Simulation summary

## CuAl in C2/m, #12, H_{i}-V_{Cu} complex, V_Cu on Wyckoff 4i with nearest neighbor Al at 2.38 Å, β = 125°
RPBE results
remark: not checked against measurements
E_f − E_f,min for H sites, Cu-rich limit bounded by zero native defect formation energy: 0.22 eV
E_f − E_f,min for H sites, Al-rich limit bounded by zero native defect formation energy: 0.03 eV
defect formation energy relative to the lowest-energy H site, with chemical potentials halfway between their extremes: 0.03 eV